When the reaction C2H3O* → CH3* + CO* at a full inhibitor layer of acetic acid (bound by AcOH → C2H3O* + O* + ½ H2; 3.9 per nm²) on pristine Mo(110) (supercell area of 1.54 nm²) is calculated with transition-state theory on optB88-vdW//r2SCAN+rVV10 (remark: r2SCAN+rVV10 missed its lab check on layers' densities and losses; faster ways of decomposing weren't searched; the product can fall back, so it assumes a further step that takes 1 s; the products may lie far above their lowest places), the log10 of the net rate per site in s⁻¹, ignoring competing reactions (150 °C) is -11.5, the log10 of the net rate per site in s⁻¹, ignoring competing reactions (250 °C) is -9.3, the log10 of the net rate per site in s⁻¹, ignoring competing reactions (350 °C) is -7.8 and the log10 of the net rate per site in s⁻¹, ignoring competing reactions (450 °C) is -6.7.
When the reaction RuCp2 → C10H9Ru* + H* (by C-H scission, on the surface's metal atoms; RuCp2 = bis(cyclopentadienyl)ruthenium) at a full inhibitor layer of aniline (bound by aniline → C6H6N* + ½ H2; 4.5 per nm²) on TiN(100) (clean surface) (A = 1.78 nm², P = 10 Pa) is calculated with transition-state theory on r2SCAN+rVV10 (remark: not checked against measurements; from a constrained structure, not a true saddle; its electronic state is in doubt; the final products' energy is unknown; with estimated vibrations), the log10 of the net rate per site in s⁻¹, ignoring competing reactions (150 °C) is -37.8, the log10 of the net rate per site in s⁻¹, ignoring competing reactions (250 °C) is -30.6 and the log10 of the net rate per site in s⁻¹, ignoring competing reactions (350 °C) is -25.6.
When the reaction C2H5O* → C2H4 + O* + H* at a full inhibitor layer of ethanol (bound by EtOH + OH* → C2H5O* + H2O; 4.7 per nm²) on amorphous Ta2O5 film surface with an areal OH density of 4.7/nm² (supercell area of 1.27 nm²) is calculated with transition-state theory on HSE06-D3(BJ)//r2SCAN+rVV10 (remark: r2SCAN+rVV10 missed its lab check on layers' densities and losses; one patch of a glass that a learned potential made; the loss may only thin the layer; the slab has a lower form), the log10 of the net rate per site in s⁻¹, ignoring competing reactions (150 °C) is -12.1, the log10 of the net rate per site in s⁻¹, ignoring competing reactions (250 °C) is -7.4, the log10 of the net rate per site in s⁻¹, ignoring competing reactions (350 °C) is -4.2 and the log10 of the net rate per site in s⁻¹, ignoring competing reactions (450 °C) is -1.8.
When the reaction Zr(NMe2)4 → Zr(NMe2)3* + NMe2* (Zr(NMe2)4 = tetrakis(dimethylamido)zirconium) at a full inhibitor layer of (dimethylamino)trimethylsilane (bound by SiMe3(NMe2) → SiC5H14N* + ½ H2; 2.0 per nm²) on bare W(110) (1.48 nm² cell, gas at 10 Pa) is calculated with transition-state theory on optB88-vdW//r2SCAN+rVV10 (remark: not checked against measurements; other bonds change too; the inhibitors move aside, over an unknown barrier; the product can fall back, so it assumes a further step that takes 1 s; with estimated vibrations), the log10 of the net rate per site in s⁻¹, ignoring competing reactions (150 °C) is -19.3, the log10 of the net rate per site in s⁻¹, ignoring competing reactions (250 °C) is -19.6 and the log10 of the net rate per site in s⁻¹, ignoring competing reactions (350 °C) is -19.7.
When the reaction CoCp(CO)2 → Co(C5H5)(CO)* + CO (CoCp(CO)2 = dicarbonyl(cyclopentadienyl)cobalt) on amorphous SiO2 film surface with an areal OH density of 4.1/nm² (A = 1.45 nm², P = 10 Pa) is calculated with transition-state theory on ωB97M-V//r2SCAN+rVV10 (remark: r2SCAN+rVV10 missed its lab check on sticking probabilities; one patch of a glass that a learned potential made; the slab has a lower form; with estimated vibrations), the log10 of the net rate per site in s⁻¹, ignoring competing reactions (150 °C) is -11.6, the log10 of the net rate per site in s⁻¹, ignoring competing reactions (250 °C) is -9.4, the log10 of the net rate per site in s⁻¹, ignoring competing reactions (350 °C) is -7.9 and the log10 of the net rate per site in s⁻¹, ignoring competing reactions (450 °C) is -6.8.
When the reaction RuO4 → RuO3* + O* at a full inhibitor layer of benzotriazole (bound by benzotriazole → C6H5N3*; 1.9 per nm²) on bare Ru(0001) (1.57 nm² cell, gas at 10 Pa) is calculated with transition-state theory on rev-vdW-DF2//r2SCAN+rVV10 (remark: not checked against measurements; from a constrained structure, not a true saddle; its electronic state is in doubt; with estimated vibrations), the log10 of the net rate per site in s⁻¹, ignoring competing reactions (150 °C) is 4.3, the log10 of the net rate per site in s⁻¹, ignoring competing reactions (250 °C) is 4.3 and the log10 of the net rate per site in s⁻¹, ignoring competing reactions (350 °C) is 4.2.
When the reaction [C2H3O2]* + MoO2(acac)2 → acac* + [C2H3O2]MoO2(acac) (MoO2(acac)2 = bis(acetylacetonato)dioxomolybdenum) at a full inhibitor layer of acetic acid (bound by AcOH + NH2* → C2H3O2* + NH3; 4.3 per nm²) on amorphous Si3N4 with 4.3×10¹⁴ cm⁻² NH2 and 4.3×10¹⁴ cm⁻² NH (A = 1.16 nm², P = 10 Pa) is calculated with transition-state theory on ωB97M-V//r2SCAN+rVV10 (remark: not checked against measurements; a higher saddle may lie on the way; from a constrained structure, not a true saddle; its edge-sharing tetrahedra may be unusually reactive; one patch of a glass that a learned potential made; the slab has a lower form; with estimated vibrations), the log10 of the net rate per site in s⁻¹, ignoring competing reactions (150 °C) is -27.3, the log10 of the net rate per site in s⁻¹, ignoring competing reactions (250 °C) is -22.9 and the log10 of the net rate per site in s⁻¹, ignoring competing reactions (350 °C) is -19.9.
When the reaction Ru(PhEt)(Et-chd) → Ru(PhEt)* + Et-chd (Ru(PhEt)(Et-chd) = (1-ethyl-1,4-cyclohexadiene)(ethylbenzene)ruthenium) on amorphous Al2O3 film surface with an areal OH density of 7.2/nm² (A = 1.11 nm², P = 10 Pa) is calculated with transition-state theory on rev-vdW-DF2//r2SCAN+rVV10 (remark: this method missed its lab check on sticking probabilities; a lower path may exist; an upper limit; from a constrained structure, not a true saddle; one patch of a glass that a learned potential made; the slab has a lower form; with estimated vibrations), the log10 of the net rate per site in s⁻¹, ignoring competing reactions (150 °C) is -21.5, the log10 of the net rate per site in s⁻¹, ignoring competing reactions (250 °C) is -17.5, the log10 of the net rate per site in s⁻¹, ignoring competing reactions (350 °C) is -15.0 and the log10 of the net rate per site in s⁻¹, ignoring competing reactions (450 °C) is -13.2.
When the reaction benzotriazole → C6H5N3* (with its ring open) on pristine Cu(111) (A = 0.88 nm², P = 10 Pa) is calculated with transition-state theory on r2SCAN+rVV10 (remark: this method missed its lab check on sticking probabilities; the product can fall back, so it assumes a further step that takes 1 s; with estimated vibrations), the log10 of the net rate per site in s⁻¹, ignoring competing reactions (150 °C) is -3.2, the log10 of the net rate per site in s⁻¹, ignoring competing reactions (250 °C) is -5.1, the log10 of the net rate per site in s⁻¹, ignoring competing reactions (350 °C) is -6.4 and the log10 of the net rate per site in s⁻¹, ignoring competing reactions (450 °C) is -7.4.
We ran transition-state theory on ωB97M-V//r2SCAN+rVV10 on the reaction Hf(NEtMe)4 → HfC12H32N4(H)* (in which the surface's O-H bond parts, with what it took from the surface in brackets; Hf(NEtMe)4 = tetrakis(ethylmethylamido)hafnium) at a full inhibitor layer of acetylacetone (enol) (bound by Hacac + OH* → C5H7O2* + H2O; 3.3 per nm²) on amorphous HfO2 film surface with an areal OH density of 6.7/nm² (A = 1.19 nm², P = 10 Pa) (remark: not checked against measurements; a product has no bond to the surface, and might desorb; crowded by its periodic images; one patch of a glass that a learned potential made; the product can fall back, so it assumes a further step that takes 1 s; with estimated vibrations) and found that its log10 of the net rate per site in s⁻¹, ignoring competing reactions (150 °C) is -23.9, its log10 of the net rate per site in s⁻¹, ignoring competing reactions (250 °C) is -23.2 and its log10 of the net rate per site in s⁻¹, ignoring competing reactions (350 °C) is -22.7.
We ran transition-state theory on optB88-vdW//r2SCAN+rVV10 on the reaction O-H* + RuO4 → O* and (RuO4·H)* on amorphous WO3 with 4.1 OH/nm² (model of the native oxide on W) (A = 1.46 nm², P = 10 Pa) (remark: r2SCAN+rVV10 missed its lab check on sticking probabilities; one patch of a glass that a learned potential made; the product can fall back, so it assumes a further step that takes 1 s; with estimated vibrations) and found that its log10 of the net rate per site in s⁻¹, ignoring competing reactions (150 °C) is -17.6, its log10 of the net rate per site in s⁻¹, ignoring competing reactions (250 °C) is -16.5, its log10 of the net rate per site in s⁻¹, ignoring competing reactions (350 °C) is -15.7 and its log10 of the net rate per site in s⁻¹, ignoring competing reactions (450 °C) is -15.1.
When the reaction Hacac → C5H7O2* + H* (Hacac = acetylacetone (enol)) on AlN(0001) with 3/4 ML NH2 and 1/4 ML NH3 on the top-layer Al atoms (A = 1.00 nm², P = 10 Pa) is calculated with transition-state theory on HSE06-D3(BJ)//r2SCAN+rVV10 (remark: r2SCAN+rVV10 missed its lab check on sticking probabilities; from a constrained structure, not a true saddle; the polar slab has an unscreened field; the product can fall back, so it assumes a further step that takes 1 s; with estimated vibrations), the log10 of the net rate per site in s⁻¹, ignoring competing reactions (150 °C) is -7.2, the log10 of the net rate per site in s⁻¹, ignoring competing reactions (250 °C) is -8.3, the log10 of the net rate per site in s⁻¹, ignoring competing reactions (350 °C) is -9.0 and the log10 of the net rate per site in s⁻¹, ignoring competing reactions (450 °C) is -9.5.
When the reaction Hf(MeCp)2Me(OMe) → Hf(MeCp)2(OMe)* + Me* (Hf(MeCp)2Me(OMe) = methoxo(methyl)bis(methylcyclopentadienyl)hafnium) on bare cubic TaN(100), distorted (1.54 nm² cell, gas at 10 Pa) is calculated with transition-state theory on optB88-vdW//r2SCAN+rVV10 (remark: r2SCAN+rVV10 missed its lab check on sticking probabilities; a structure isn't fully relaxed; its electronic state is in doubt; no saddle was found; the ideal slab's distortion is peculiar to this cell; the product can fall back, so it assumes a further step that takes 1 s), the log10 of the net rate per site in s⁻¹, ignoring competing reactions (150 °C) is 4.1, the log10 of the net rate per site in s⁻¹, ignoring competing reactions (250 °C) is 4.0, the log10 of the net rate per site in s⁻¹, ignoring competing reactions (350 °C) is 1.5 and the log10 of the net rate per site in s⁻¹, ignoring competing reactions (450 °C) is -1.1.